Task: estimate the ωB97X-D3(BJ) result for gaseous ZrCl(OMe)⁺ (doublet, cation of: chloro(methoxo)zirconium).
Answer: ZPE correction 1.178 eV, lowest harmonic vibrational frequency 54 1/cm and ω_max (harmonic) 3194 1/cm

Q: What does ωB97X-D3(BJ) give for gaseous Pd(allyl)2⁻ (doublet, anion of: bis(allyl)palladium) (remark: the ion is at best metastable)?
A: The ZPE correction is 3.694 eV.

Task: estimate the ωB97X-D3(BJ) result for gaseous HfCl4(C2H4) (name: tetrachloro(ethylene)hafnium).
Answer: ZPE correction 1.604 eV

Q: What does ωB97X-D3(BJ) give for gaseous TaCl(OMe) (name: chloro(methoxo)tantalum) (remark: a ground state's spin is unsure)?
A: The ZPE correction is 1.171 eV, the lowest harmonic vibrational frequency is 30 1/cm and the ω_max (harmonic) is 3142 1/cm.

Task: estimate the ωB97X-D3(BJ) result for gaseous NbF2Cl3⁺ (doublet, cation of: trichlorodifluoroniobium).
Answer: ZPE correction 0.243 eV, lowest harmonic vibrational frequency 26 1/cm and ω_max (harmonic) 786 1/cm

Q: What does ωB97X-D3(BJ) give for gaseous Cu(OMe)2⁻ (singlet, anion of: dimethoxocopper)?
A: The ZPE correction is 2.183 eV.

Q: What does ωB97X-D3(BJ) give for gaseous HfCl(NMe2)2⁺ (singlet, cation of: chlorobis(dimethylamido)hafnium)?
A: The ZPE correction is 4.531 eV.

Task: estimate the ωB97X-D3(BJ) result for gaseous La(SH)2⁻ (singlet, anion of: bis(sulfanyl)lanthanum) (remark: a ground state's spin is unsure).
Answer: ZPE correction 0.449 eV, lowest harmonic vibrational frequency 53 1/cm and ω_max (harmonic) 2621 1/cm